Calculations on TaN in #225 with PBEsol on rescaled r2SCAN geometries (remark: not checked against measurements) yield an area-normalised bulk conductance in the ballistic limit ([1-10] direction, 300 K) of 1.67 ×10¹⁵ S/m².
Calculations on PdSi in #62 with r2SCAN (remark: not checked against measurements) yield an area-normalised bulk conductance in the ballistic limit ([010] direction, 300 K) of 0.491 ×10¹⁵ S/m².